DFT results

low-density amorphous InGaZnO4 (5.24 g/cm³), O vacancy (charge +1; the missing O was bonded to 1 In, 1 Ga and 2 Zn; nearest metals In at 1.9 Å, Zn at 2.3 Å, Zn at 2.4 Å, Ga at 2.7 Å and Zn at 3.6 Å) / r2SCAN (remark: not checked against measurements; a learned potential made the glass; this form is never the stable one in HSE06) / overall ESR hyperfine broadening from In, Ga and H nuclei (standard deviation σ) 569.4 mT / RMS field spread σB of the whole In, Ga and H EPR hyperfine pattern about its center of gravity (largest single-nucleus contribution excluded) 21.1 mT / participation ratio P of the spin distribution (~170-atom cell, whole cell = 1) 0.032
non-crystalline SiO2 carrying 4.1 OH per nm² of surface, surface O atom (bonded to Si, and to Al of the adsorbate; 0.5 Å below the adsorbate-free surface's top heavy atom; one of 2 alike) beside the adsorbed product of the step O-H* + O-AlMe(OiPr)* → (O)2Al(OiPr)* + CH4 (earlier: AlMe2(OiPr) monomer binds at O-H and loses Me as CH4), 0.69 nm⁻² coverage / PBEsol ΔSCF on r2SCAN+rVV10 geometries (remark: its lab check passed, but had no case like this; one small patch, and a learned potential made the glass; the surface is metastable, as it has a lower form; the product may have lower forms) / EB(O 1s) (adsorbate-free surface E_vac = 0, calibrated to one experimental line) 537.38 eV / XPS chemical shift of O 1s from the substrate component -0.78 eV